Simulation summary

AlSc2YN4 (Cmmm) was studied in PET-OMat-S (machine-learned potential), where its Debye temperature (elastic) equals 735.4 K. Within PBE+D3(BJ), NbTaN2Br2 (P3m1) is found to have a formation energy of -0.6 eV/atom. Within MACE-MPA-0 (machine-learned potential), Sc2AlGaO6 (R3) is found to have a K0 of 175 GPa. Within HSE06@PBE, the (010) surface plane of GeSiN2O (Cc) (d_slab = 11.4 Å) is found to have a theoretical bandgap energy of 3.7 eV.